Simulation summary

Crystal, Space group, System, Method, Result
ε-NbN, P63/mmc, started as P63/mmc (form 1), DFT (r2SCAN), density of states within about 0.2 eV of the Fermi energy 0.668 states/eV per atom
C1 Cr3 N3 Ta1, P3m1, +1.6% uniaxial deformation along [0001], DFT-LDA, density of states within about 0.2 eV of the Fermi energy 0.420 states/eV per atom
HfSnSe4, Cmmm, -, WC, density of states within about 0.2 eV of the Fermi energy 0.190 states/eV per atom
W2Sn2STe7, -, sheet, DFT-LDA, density of states within about 0.2 eV of the Fermi energy 0.453 states/eV per atom
intermetallic LiCaGa, P-6m2, "ε_biax = -2.4% in the (0001) plane, all other strains zero", r2SCAN+D4, density of states within about 0.2 eV of the Fermi energy 0.812 states/eV per atom
V2H (vanadium hydride), C222, -, DFT (PBEsol), density of states within about 0.2 eV of the Fermi energy 0.671 states/eV per atom; average electron speed at the Fermi level 3.390 10⁵ m/s
Nb2TiVSi4 (niobium titanium vanadium silicide), Pmm2, -, DFT (PBEsol), density of states within about 0.2 eV of the Fermi energy 0.489 states/eV per atom
MoNbN2 (molybdenum niobium nitride), P-6m2, -, DFT (PBE), density of states within about 0.2 eV of the Fermi energy 0.437 states/eV per atom; average electron speed at the Fermi level 4.097 10⁵ m/s
Ge1 Hf2 Si4 Ti1, Pm, +1.2% uniaxial deformation along [010], DFT (PBE), density of states within about 0.2 eV of the Fermi energy 0.460 states/eV per atom; energy difference ΔE with respect to the unstrained lattice 1.143 meV/atom; longitudinal stress in uniaxial tension (+) or compression (−) 1.711 GPa
LaB6 (lanthanum boride), Pm-3m, -1.5% uniaxial deformation along [001], PBEsol+D3(BJ), density of states within about 0.2 eV of the Fermi energy 0.122 states/eV per atom; energy difference ΔE with respect to the unstrained lattice 3.648 meV/atom; longitudinal stress in uniaxial tension (+) or compression (−) -7.846 GPa
hexagonal WN, P-6m2, -, DFT (r2SCAN), density of states within about 0.2 eV of the Fermi energy 0.483 states/eV per atom; average electron speed at the Fermi level 7.349 10⁵ m/s
intermetallic ZrTa, Pm-3m, -, DFT (PBEsol), density of states within about 0.2 eV of the Fermi energy 1.863 states/eV per atom; average electron speed at the Fermi level 4.366 10⁵ m/s; relative energy E_rel (reference: P-3m1 structure) -50.53 meV/atom